Simulation summary

Within r2SCAN, chalcopyrite MgSnP$_2$ is found to have a density of 3.40 g/cm³, an energy above competing phases of -10 meV/atom and a cohesive energy of 3.35 eV/atom.

Within r2SCAN, SrYMgCoO$_6$ (Pc) is found to have a density of 5.34 g/cm³, a cohesive energy of 5.44 eV/atom and a states at Fermi level of 0.051 per eV per atom.